| compound | symmetry | theory | result |
|---|---|---|---|
| IrPd3Al4 | R3, no. 146 | r2SCAN | elastic modulus c11 268 GPa; elastic modulus c12 128 GPa; elastic modulus c13 138 GPa; elastic modulus c33 279 GPa; elastic modulus c44 68.6 GPa; elastic modulus c14 1.8 GPa |
| Ta5Ge | Cmmm | r2SCAN | elastic modulus c44 118 GPa; elastic modulus c55 107 GPa; elastic modulus c66 22.2 GPa |
| AgCO2 | P21/c | r2SCAN | elastic modulus c44 20.6 GPa; elastic modulus c55 10.8 GPa; elastic modulus c66 40.4 GPa; elastic modulus c15 2.7 GPa; elastic modulus c25 2.7 GPa; elastic modulus c35 15.1 GPa |
| Sr2Ag3Au | Cm, no. 8 | r2SCAN | elastic modulus c46 3.6 GPa |
| C9H6FNO3S | P-1, no. 2 | r2SCAN+rVV10 | elastic modulus c45 0.7 GPa; elastic modulus c46 -0.3 GPa; elastic modulus c56 0.7 GPa |
| BaSc2(P2O7)2 | P-1, no. 2 | r2SCAN | elastic modulus c11 135 GPa; elastic modulus c12 32.3 GPa; elastic modulus c13 7.8 GPa; elastic modulus c22 136 GPa; elastic modulus c23 4.4 GPa; elastic modulus c33 88.2 GPa |
| Ni4PtIn | F-43m | r2SCAN | elastic modulus c11 273 GPa; elastic modulus c12 159 GPa; elastic modulus c44 75.0 GPa |
| YGeSb | Cmcm, no. 63 | r2SCAN | elastic modulus c11 142 GPa; elastic modulus c12 36.4 GPa; elastic modulus c13 60.5 GPa; elastic modulus c22 113 GPa; elastic modulus c23 38.3 GPa; elastic modulus c33 144 GPa |
| VPt7Ge2 | I4/mmm, no. 139 | r2SCAN | elastic modulus c11 297 GPa; elastic modulus c12 190 GPa; elastic modulus c13 180 GPa; elastic modulus c33 242 GPa; elastic modulus c44 78.1 GPa; elastic modulus c66 130 GPa |
| Fr3Ca2H7 | I4/mmm, no. 139 | r2SCAN | elastic modulus c11 40.2 GPa; elastic modulus c12 10.2 GPa; elastic modulus c13 8.0 GPa; elastic modulus c33 34.7 GPa; elastic modulus c44 8.6 GPa; elastic modulus c66 18.4 GPa |
| C10H10Br6N2O2U | P-1, no. 2 | r2SCAN+rVV10 | elastic modulus c44 11.2 GPa; elastic modulus c55 3.5 GPa; elastic modulus c66 6.4 GPa; elastic modulus c14 -2.4 GPa; elastic modulus c15 -0.8 GPa; elastic modulus c16 -2.3 GPa |
| BaTeSe3 | P2_1/c, no. 14 | r2SCAN+rVV10 | elastic modulus c46 -7.9 GPa |
| TaNb3 | Fm-3m | r2SCAN | elastic modulus c11 261 GPa; elastic modulus c12 143 GPa; elastic modulus c44 29.8 GPa |
| MoNi2Si2 | P4/mbm, no. 127 | r2SCAN | elastic modulus c11 429 GPa; elastic modulus c12 139 GPa; elastic modulus c13 141 GPa; elastic modulus c33 395 GPa; elastic modulus c44 103 GPa; elastic modulus c66 133 GPa |
| NbV8Al2 | C2/m, no. 12 | r2SCAN | elastic modulus c11 229 GPa; elastic modulus c12 78.5 GPa; elastic modulus c13 104 GPa; elastic modulus c22 183 GPa; elastic modulus c23 83.1 GPa; elastic modulus c33 179 GPa |
| Nb4InAlC2 | P-6m2, no. 187 | r2SCAN | elastic modulus c11 313 GPa; elastic modulus c12 86.0 GPa; elastic modulus c13 122 GPa; elastic modulus c33 297 GPa; elastic modulus c44 127 GPa |
| CaAlIrO6 | P-31c, no. 163 | r2SCAN | elastic modulus c11 246 GPa; elastic modulus c12 113 GPa; elastic modulus c13 69.6 GPa; elastic modulus c33 124 GPa; elastic modulus c44 47.2 GPa; elastic modulus c15 21.2 GPa |
| SrNiIr | Imma | r2SCAN | elastic modulus c44 59.5 GPa; elastic modulus c55 50.8 GPa; elastic modulus c66 44.6 GPa |
| Yb7Ni4Sn13 | P4/m, no. 83 | r2SCAN | elastic modulus c16 2.7 GPa |
| PrEr3S6 | P2_1/m, no. 11 | r2SCAN | elastic modulus c11 132 GPa; elastic modulus c12 39.7 GPa; elastic modulus c13 57.7 GPa; elastic modulus c22 140 GPa; elastic modulus c23 54.2 GPa; elastic modulus c33 144 GPa |
| alphaII-VO(PO4) | - | r2SCAN+rVV10 | elastic modulus c16 17.2 GPa |
| YWB4 | Pbam, no. 55 | r2SCAN | elastic modulus c44 215 GPa; elastic modulus c55 212 GPa; elastic modulus c66 220 GPa |
| Sc7Zr | Pmm2, no. 25 | r2SCAN | elastic modulus c44 37.8 GPa; elastic modulus c55 36.3 GPa; elastic modulus c66 37.3 GPa |
| Ti3Au2Ga | P4/mmm, no. 123 | r2SCAN | elastic modulus c11 221 GPa; elastic modulus c12 77.7 GPa; elastic modulus c13 115 GPa; elastic modulus c33 207 GPa; elastic modulus c44 94.4 GPa; elastic modulus c66 42.6 GPa |